Formula & Symmetry & Case & Theory & Hole eff. mass (directional harmonic avg.) [m0] & Total energy per atom referenced to zero strain [meV/atom] & Stress along the uniaxial loading direction (positive for tension) [GPa] \\
\hline
SnCaTeO6 & #149 & +1% strain applied along the [1-100] axis & PBEsol & 3.416 & 0.651 & 1.686 \\